r2SCAN on HSE06 geometries gives the (Fe(Ga) + N(i)) complex in wurtzite GaN (charge -1, spin 3/2, about Cs symmetry, nucleus: Ga with 4 N at 1.86 to 1.94 Å, 3.35 Å from the atom with the most spin, mean of 2 alike) an e²qQ/h for ⁶⁹Ga of -13.9 MHz and a net spin within the atom's Voronoi cell of 0.004 electrons.